Computed values

compound; case; functional; remark; result
gaseous GeH(C2H4); name: (ethylene)hydridogermanium; ωB97M-V//ωB97X-D3(BJ); not checked against measurements; IE_ad 6.84 eV
gaseous NH2Br; name: bromoamine; ωB97M-V//ωB97X-D3(BJ); not checked against measurements; "IE_ad 9.32 eV; adiabatic EA (anion relaxes to weakly associated fragments) 1.53 eV; VDE (fragmented anion, loosely held together) 3.67 eV"